- Mo(110), with half a layer of O in threefold hollows (2×1), surface Mo atom (bonded to H, O and 10 Mo, and to S of the adsorbate; 1.1 Å below the adsorbate-free surface's top heavy atom) beside reacted HexSH (split into C6H13S (on Mo) and H (on Mo)), coverage 0.89 per nm²: PBEsol ΔSCF on r²SCAN+rVV10 geometries (remark: its lab check passed, but had no case like this; other products may be lower) core-level Mo 3d5/2 binding energy (from the Fermi level, calibrated to one measured line) 228.09 eV, core-level Mo 3d5/2 binding-energy shift (relative to the substrate's own line) 0.20 eV